Calculated properties

PBEsol run on CHf3N4Zr2 (110) (I4mm), 4.5-Å-thick slab finished: electronic density of states near the Fermi level (within about 0.2 eV) = 0.491 states/eV per atom
v2-sregTM run on BaBi2In4 (100) (P42/mnm), 9.1-Å-thick slab (remark: doubtful) finished: electronic density of states near the Fermi level (within about 0.2 eV) = 0.344 states/eV per atom